DFT results

| formula | symmetry | case | functional | IP [eV] |
|---|---|---|---|---|
| PbCdSeTe (11-20) | R3m | 6.4 Å film | r²SCAN+rVV10 | 5.14 |